Calculated properties

LDA predicts that MnP-type VS ([100] axis strained uniaxially by -1.6%) has a calculated band-gap energy of 0.00 eV.
HISS gives GaAuTe2 (space group No. 166) (lattice parameters set to ScAuTe2 values) a calculated band-gap energy of 0.00 eV.
r²SCAN0 predicts that LaY2O4I (space group No. 123) has a calculated band-gap energy of 4.26 eV.
SCAN predicts that MnReB8 (space group No. 10) (lattice parameters set to MnFeB8 values) has a calculated band-gap energy of 0.00 eV.
HSE06 gives LaHgGa2Al4 (space group No. 123) a calculated band-gap energy of 0.00 eV.
RS-DDH predicts that Rb3TcO4 (space group No. 121) ([100] axis strained uniaxially by -1%) has a calculated band-gap energy of 3.37 eV.
HSE06 gives CuGeAsSe (space group No. 160) a calculated band-gap energy of 0.00 eV.
HSE06 gives AlZr4In5 (space group No. 123) a calculated band-gap energy of 0.00 eV.